Calculated properties

Zr2CN [P4/mmm] by GGA-PBEsol → theoretical density 7.061 g/cm^3, average nearest-neighbour interatomic distance 2.304 Å, average bond length from N to its 6 closest atoms 2.306 Å, average bond length from C to its 6 closest atoms 2.306 Å
InAl3As4 [Cc] by GGA-PBEsol → theoretical density 4.264 g/cm^3, average nearest-neighbour interatomic distance 2.474 Å, unit cell dimension a 14.16 Å, unit cell dimension b 8.172 Å, lattice parameter c 7.075 Å, β (conventional cell) 109.5 deg
ordered In0.25Ga0.75Sb [P-43m] by r²SCAN → theoretical density 5.540 g/cm^3, average nearest-neighbour interatomic distance 2.689 Å, unit cell dimension a 6.241 Å, average bond length from Ga to its 4 closest atoms 2.674 Å
SnPbSi4C3Ge3 [Cm] by r²SCAN → theoretical density 5.519 g/cm^3, average nearest-neighbour interatomic distance 2.085 Å, unit cell dimension a 19.68 Å, unit cell dimension b 3.423 Å, lattice parameter c 6.191 Å, β (conventional cell) 93.08 deg
GaYAlN3 [C2/m] by GGA-PBEsol → theoretical density 5.886 g/cm^3, average nearest-neighbour interatomic distance 2.110 Å, unit cell dimension a 16.24 Å, unit cell dimension b 3.143 Å, lattice parameter c 5.303 Å, β (conventional cell) 108.4 deg
ScAlBr5Cl [P1] by GGA-PBE → theoretical density 3.849 g/cm^3, average nearest-neighbour interatomic distance 2.495 Å, unit cell dimension a 6.535 Å, unit cell dimension b 6.539 Å, lattice parameter c 6.954 Å, average bond length from Cl to its 2 closest atoms 2.457 Å
ordered Sn0.2Si0.8C [Imm2] by GGA-PBE → theoretical density 4.188 g/cm^3, average nearest-neighbour interatomic distance 1.918 Å, unit cell dimension a 3.189 Å, unit cell dimension b 16.02 Å, lattice parameter c 4.520 Å, average bond length from C to its 4 closest atoms 1.962 Å
Cs2FCl [P4/mbm] by GGA-PBEsol → theoretical density 4.326 g/cm^3, average nearest-neighbour interatomic distance 3.005 Å, unit cell dimension a 7.934 Å, lattice parameter c 3.906 Å, average bond length from Cl to its 14 closest atoms 3.690 Å
LaYO2I2 [Imma] by PBE+D3(BJ) → theoretical density 5.766 g/cm^3, average nearest-neighbour interatomic distance 2.643 Å, unit cell dimension a 5.693 Å, unit cell dimension b 5.708 Å, lattice parameter c 18.21 Å, average bond length from La to its 4 closest atoms 2.391 Å
Pb4HfZrTi2O12 [Imm2] by GGA-PBE → theoretical density 8.154 g/cm^3, average nearest-neighbour interatomic distance 2.041 Å, unit cell dimension a 8.038 Å, unit cell dimension b 8.076 Å, lattice parameter c 8.698 Å, average bond length from Zr to its 5 closest atoms 2.065 Å
Na4ScNbN4 [P2/m] by GGA-PBEsol → theoretical density 2.970 g/cm^3, average nearest-neighbour interatomic distance 2.221 Å, unit cell dimension a 5.606 Å, unit cell dimension b 3.222 Å, lattice parameter c 8.847 Å, β (conventional cell) 90.15 deg
Cu3TaSeS3 [R3m] by GGA-PBEsol → theoretical density 5.530 g/cm^3, average nearest-neighbour interatomic distance 2.326 Å, unit cell dimension a 7.819 Å, lattice parameter c 9.303 Å, average bond length from S to its 4 closest atoms 2.321 Å, average bond length from Se to its 4 closest atoms 2.462 Å